DFT results

formula; symmetry; theory; result
GaCu4La2Ge3; #115; r2SCAN meta-GGA; "Ge 4p orbital occupancy per atom 3.2; Ge 4p-band center vs. EF (occupied states) -2.90 eV"
VULiO6; #2; r2SCAN meta-GGA; "U 6d orbital occupancy per atom 1.6; U 6d-band center vs. VBM (occupied states) -3.18 eV; U 5f orbital occupancy per atom 2.6; U 5f-band center vs. VBM (occupied states) -1.80 eV; V 3d orbital occupancy per atom 2.9; V 3d-band center vs. VBM (occupied states) -3.22 eV"
Sm2ZnS2O14Te2; #2; r2SCAN meta-GGA; "Te 5p orbital occupancy per atom 1.9; Te 5p-band center vs. VBM (occupied states) -3.82 eV; S 3p orbital occupancy per atom 1.2; S 3p-band center vs. VBM (occupied states) -6.52 eV; O 2p orbital occupancy per atom 4.9; O 2p-band center vs. VBM (occupied states) -2.78 eV"
AuCo8Zr3; #156; r2SCAN meta-GGA; "Zr 4d orbital occupancy per atom 3.2; Zr 4d-band center vs. EF (occupied states) -2.65 eV; Co 3d orbital occupancy per atom 7.8; Co 3d-band center vs. EF (occupied states) -2.61 eV; Au 5d orbital occupancy per atom 9.6; Au 5d-band center vs. EF (occupied states) -5.36 eV"
Mo2PrSi2C; #123; r2SCAN meta-GGA; "Pr 5d orbital occupancy per atom 2.2; Pr 5d-band center vs. EF (occupied states) -3.19 eV; Mo 4d orbital occupancy per atom 5.3; Mo 4d-band center vs. EF (occupied states) -3.05 eV; Si 3p orbital occupancy per atom 2.7; Si 3p-band center vs. EF (occupied states) -3.51 eV"
Co2Ta3Zr; #42; r2SCAN meta-GGA; "Zr 4d orbital occupancy per atom 3.2; Zr 4d-band center vs. EF (occupied states) -2.15 eV; Ta 5d orbital occupancy per atom 4.0; Ta 5d-band center vs. EF (occupied states) -2.10 eV; Co 3d orbital occupancy per atom 7.9; Co 3d-band center vs. EF (occupied states) -2.09 eV"
CrAl2La3O9; #164; r2SCAN+U; "Cr 3d orbital occupancy per atom 4.1; Cr 3d-band center vs. VBM (occupied states) -2.33 eV; O 2p orbital occupancy per atom 5.0; O 2p-band center vs. VBM (occupied states) -3.26 eV"
Cd(NH2)I; Pmma; r2SCAN+rVV10; "Cd 4d orbital occupancy per atom 10; Cd 4d-band center vs. VBM (occupied states) -7.55 eV; N 2p orbital occupancy per atom 4.5; N 2p-band center vs. VBM (occupied states) -4.23 eV; H 1s orbital occupancy per atom 0.4; H 1s-band center vs. VBM (occupied states) -6.34 eV"
Bi2Mg4RbAs; #123; r2SCAN+rVV10; "Rb 4p orbital occupancy per atom 6.0; Rb 4p-band center vs. VBM (occupied states) -11.71 eV; Bi 6s orbital occupancy per atom 1.9; Bi 6s-band center vs. VBM (occupied states) -10.13 eV; Bi 6p orbital occupancy per atom 4.7; Bi 6p-band center vs. VBM (occupied states) -1.45 eV"
C8H14N2O9Sr; #15; r2SCAN+rVV10; "C 2p orbital occupancy per atom 2.3; C 2p-band center vs. VBM (occupied states) -5.51 eV; O 2p orbital occupancy per atom 4.8; O 2p-band center vs. VBM (occupied states) -2.92 eV; N 2p orbital occupancy per atom 3.1; N 2p-band center vs. VBM (occupied states) -4.63 eV"
Ba2CuAs2O8; #2; r2SCAN+U; "Ba 5p orbital occupancy per atom 5.9; Ba 5p-band center vs. VBM (occupied states) -10.53 eV; Cu 3d orbital occupancy per atom 9.2; Cu 3d-band center vs. VBM (occupied states) -3.39 eV; As 4s orbital occupancy per atom 0.5; As 4s-band center vs. VBM (occupied states) -8.14 eV"
InSr2LiB4O10; #14; r2SCAN meta-GGA; "O 2p orbital occupancy per atom 5.0; O 2p-band center vs. VBM (occupied states) -2.62 eV"
Zn5RuNi4; #47; r2SCAN meta-GGA; "Ni 3d orbital occupancy per atom 9.1; Ni 3d-band center vs. EF (occupied states) -1.74 eV; Ru 4d orbital occupancy per atom 7.7; Ru 4d-band center vs. EF (occupied states) -2.18 eV; Zn 3d orbital occupancy per atom 10; Zn 3d-band center vs. EF (occupied states) -7.33 eV"
LaSr2Ge6; #191; r2SCAN meta-GGA; "La 5d orbital occupancy per atom 2.1; La 5d-band center vs. EF (occupied states) -2.30 eV; La 4f orbital occupancy per atom 0.2; La 4f-band center vs. EF (occupied states) -1.36 eV; Ge 4s orbital occupancy per atom 1.5; Ge 4s-band center vs. EF (occupied states) -8.51 eV"
Bi2Ba6PTe; #14; r2SCAN+rVV10; "P 3p orbital occupancy per atom 5.0; P 3p-band center vs. EF (occupied states) -2.06 eV; Te 5s orbital occupancy per atom 1.9; Te 5s-band center vs. EF (occupied states) -11.47 eV; Te 5p orbital occupancy per atom 5.4; Te 5p-band center vs. EF (occupied states) -3.34 eV"
Ba2MgAu4Sb3; P-4m2; r2SCAN+rVV10; "Sb 5p orbital occupancy per atom 4.1; Sb 5p-band center vs. EF (occupied states) -3.41 eV"